crystal & space group & system & functional & remark & electron band mass [m0] \\
\hline
WCu2S2Se2 & No. 42 & - & PBE+D3(BJ) & doubtful & 1.14 \\
MoWS4 & No. 8 & - & r²SCAN+D3(BJ) & doubtful & 0.63 \\
Sc2Si3N4O3 & No. 113 & - & LDA & - & 1.08 \\
WSSe & No. 160 & 2D slab, 2 monolayers & PBE+D3(BJ) & - & 0.61 \\
SnCs4GeICl11 & No. 8 & - & r²SCAN & - & 0.60 \\
Ag2CS3 & No. 36 & - & LDA & doubtful: the gap is so narrow that the bands may be inverted & 0.69 \\
Zn4Li4As3P & No. 215 & - & WC & - & 0.05 \\
PbSiCS & No. 160 & 2D slab, 2 monolayers & PBE+D3(BJ) & - & 0.24 \\